Calculated properties

compound  symmetry  functional  remark  energy of mixing from InTe and AlTe in the I4/mcm structure [meV/atom]
AlInTe$_{2}$  I222  HSE  doubtful: the cell and its end members may not have kept one structure  11.82